Simulation summary

When a free-standing (011) film of 8 cation layers cut from polar orthorhombic (Pca21) HfO2 (polar axis c, with 3 HCl taken up on each face per 37 Å² cell) is calculated with r2SCAN+rVV10 (remark: not checked against measurements; it may have no barrier to the lower form; some molecules are loosely bound and turn easily; sensitive to the arrangement of H; only metastable), the vacuum level at the polarization's positive face minus that at its negative face is -0.71 eV.